r2SCAN predicts that LaSnO2Br (No. 42) has an enthalpy of formation of -2.55 eV per atom.
HSE06 gives the (010) ordered K0.5Li0.5Br surface (No. 63) (14.5 Å thick) an ionization potential (IP) of 7.38 eV.